Computed values

* MgBeZn2S4 (space group R3m): r2SCAN meta-GGA (remark: without LO-TO splitting) highest Γ-point phonon frequency 602 cm^-1
* NiAuPb2 (space group P-3m1, trigonal): GGA-PBEsol (remark: without LO-TO splitting) highest Γ-point phonon frequency 200 cm^-1
* Li2BiSbO4 (space group P2/m, monoclinic): GGA-PBEsol (remark: without LO-TO splitting) highest Γ-point phonon frequency 433 cm^-1
* Co2PdPt5 (space group I4/mmm), -1.2% uniaxial strain along [001]: EAM (force field) (remark: without LO-TO splitting) highest Γ-point phonon frequency 228 cm^-1
* cubic perovskite CsYbCl3, ε_[110] = +2.4%, uniaxial: r2SCAN meta-GGA (remark: without LO-TO splitting) highest Γ-point phonon frequency 238 cm^-1
* Ge2InSbSe5 (space group R3m, rhombohedral), lattice parameters set to Ge2BiSbSe5 values: rVV10 (remark: without LO-TO splitting) highest Γ-point phonon frequency 202 cm^-1
* SrCaPt3Zn (space group R3m, rhombohedral), at a pressure of 20 GPa: r2SCAN meta-GGA (remark: without LO-TO splitting) highest Γ-point phonon frequency 300 cm^-1
* Co2Zn2Si (space group P-3m1, trigonal): HSE06 hybrid DFT (remark: without LO-TO splitting) highest Γ-point phonon frequency 393 cm^-1
* Ta3Mn (space group P4/mmm, tetragonal): r2SCAN meta-GGA (remark: without LO-TO splitting) highest Γ-point phonon frequency 213 cm^-1
* CsVBr6 (space group C2/m, monoclinic): GGA-PBEsol (remark: without LO-TO splitting) highest Γ-point phonon frequency 217 cm^-1
* K3InI4 (space group I4/mmm), +1% uniaxial strain along [100]: r2SCAN meta-GGA (remark: without LO-TO splitting) highest Γ-point phonon frequency 111 cm^-1
* V3CuN (space group Pm-3m, cubic), lattice parameters set to Co3CuN values: SOGGA11 (remark: without LO-TO splitting) highest Γ-point phonon frequency 868 cm^-1
* MgCdSi2P4 (space group I-4, tetragonal), biaxial ε∥ = -2.4%, (001) plane: HSE06 hybrid DFT (remark: without LO-TO splitting) highest Γ-point phonon frequency 500 cm^-1
* AlLa3Y2 (space group P4/mmm, tetragonal): GGA-PBEsol (remark: without LO-TO splitting) highest Γ-point phonon frequency 209 cm^-1
* Ag2CdGeS4 (space group I-42m), +2% uniaxial strain along [100], other dimensions held: HSE06 hybrid DFT (remark: without LO-TO splitting) highest Γ-point phonon frequency 371 cm^-1
* Sb5AlN3P3 (space group P3m1): GGA-PBEsol (remark: doubtful: it relaxed to a cell whose proportions differ from the given one's by over 8%; without LO-TO splitting) highest Γ-point phonon frequency 603 cm^-1
* BaBi2Al2O7 (space group R32, rhombohedral), biaxial ε∥ = -1.5%, (0001) plane: GGA-PBEsol (remark: without LO-TO splitting) highest Γ-point phonon frequency 911 cm^-1
* CaMnTe2O8 (space group C2/m): r2SCAN meta-GGA (remark: doubtful: the cells may differ in a second way, such as a distortion that only some of them made, so their differences needn't come from the stated change; without LO-TO splitting) highest Γ-point phonon frequency 821 cm^-1
* NaAlAsH (space group P63mc, hexagonal): GGA-PBEsol (remark: without LO-TO splitting) highest Γ-point phonon frequency 1607 cm^-1
* NbOClBr2 (space group C2, monoclinic): rVV10 (remark: without LO-TO splitting) highest Γ-point phonon frequency 593 cm^-1
* Ba2Ir2RhAuB4 (space group C222, orthorhombic): r2SCAN meta-GGA (remark: without LO-TO splitting) highest Γ-point phonon frequency 638 cm^-1
* Hf2S3Se (space group Pm): vdW-DF3-opt1 (remark: without LO-TO splitting) highest Γ-point phonon frequency 318 cm^-1
* In4LaCd (space group P4/mmm, tetragonal): PET-OMAD-S (machine-learned potential) (remark: without LO-TO splitting) highest Γ-point phonon frequency 134 cm^-1
* YCuSi (space group P4/nmm, tetragonal): HSE06 hybrid DFT (remark: without LO-TO splitting) highest Γ-point phonon frequency 306 cm^-1